[MS2] AlB2-type HfB2: density of electronic states g(E) within roughly 0.2 eV on either side of the Fermi level = 0.095 states/eV per atom
[PBE] tetragonal In1 S1 Se1 Tl1 (P4/mmm): density of electronic states g(E) within roughly 0.2 eV on either side of the Fermi level = 0.503 states/eV per atom, avg. Fermi velocity v_F = 7.145 10⁵ m/s
[WC] hexagonal Ag1 In1 Sn2 (P-6m2) (remark: doubtful): density of electronic states g(E) within roughly 0.2 eV on either side of the Fermi level = 0.433 states/eV per atom
[r²SCAN] cubic perovskite SrNbO3 (Pm-3m) (remark: doubtful): density of electronic states g(E) within roughly 0.2 eV on either side of the Fermi level = 0.236 states/eV per atom